DFT results

Na3SbAs2Br2 (Fmm2) by PBEsol -> density 4.048 g/cm^3, mean nearest-neighbour distance 2.789 Å, a 9.261 Å, cell length b 12.27 Å, c-axis lattice parameter 7.227 Å, mean bond length between the Br site and its 6 nearest neighbours 2.992 Å
GaIn4P4As (Cm, no. 8), (001) plane strained biaxially by -2% by SevenNet-l3i5 (machine-learned potential) -> V/N 25.3 Å3/atom
Al2NiLa (Cmmm, no. 65), (001) plane strained biaxially by +0.75% by PBEsol -> V/N 20.0 Å3/atom
NiTi2Si3 (C222, no. 21) by PBE -> density 4.746 g/cm^3, mean nearest-neighbour distance 2.516 Å, a 4.744 Å, cell length b 8.138 Å, c-axis lattice parameter 8.653 Å, mean bond length between the Ni site and its 10 nearest neighbours 2.646 Å
SbVTe4, 2D sheet, in-plane uniaxial ε = -1.5%, ⊥ shortest lattice translation by PBEsol -> work function 4.97 eV
Ge3Si5 (Pmm2, no. 25) by GW (G0W0@PBE) -> calculated smallest valence-to-conduction band gap at the same k-point 0.986 eV
HgCd2Te3 (I-4m2, no. 119) by LDA+U -> GH 14.74 GPa, Young's modulus (Voigt–Reuss–Hill average) 39.96 GPa, elastic stiffness constant C11 70.61 GPa, elastic stiffness constant C12 28.73 GPa, elastic stiffness constant C13 40.19 GPa, elastic stiffness constant C33 56.73 GPa
Ni2CoCrB4 (Pm, no. 6), (001) plane strained biaxially by -1.5% by MACE-MPA-0 (machine-learned potential) -> V/N 7.9 Å3/atom